First-principles data

We ran GFN1-xTB (tight binding) on AsGaIn3N3 (space group P3m1, no. 156) (biaxially strained by +2% in the (11-20) plane) and found that its total energy per atom referenced to zero strain is 4.622 meV/atom and its half-trace of the in-plane stress tensor (compression negative) is 1.832 GPa.

We ran rev-vdW-DF2 on ordered GeS0.25Se0.5Te0.25 (space group Pm, no. 6) (ε = +3.6% along [100], all other strain components zero) and found that its total energy per atom referenced to zero strain is 2.964 meV/atom and its uniaxial stress (tension positive) is 1.114 GPa.